Simulation summary

an O vacancy near the interface of amorphous Hf0.5Zr0.5O2 on amorphous SiO2, 5.6 Å into the amorphous Hf0.5Zr0.5O2 from interface 1, at a site bonded to 3 Zr
functional: HSE06
remark: one site in one model; shallow levels aren't counted; a lower structure may be missing
lowest-formation-energy charge state with the Fermi level at the valence band edge of amorphous Hf₀.₅Zr₀.₅O₂: 2 e
defect charge state with the Fermi level at the conduction band edge of amorphous Hf₀.₅Zr₀.₅O₂: -2 e